DFT results

Zn₂Ge₂P₃Sb in C2, No. 5 by r2SCAN => average volume per atom 22 Å³ per atom
Fe7Al2 in P-3m1, at 9 GPa by MEAM (force field) => average volume per atom 11 Å³ per atom